Compound	Symmetry	Theory	Incompressibility [GPa]
Sn2Si2O7	P-1	r2SCAN	102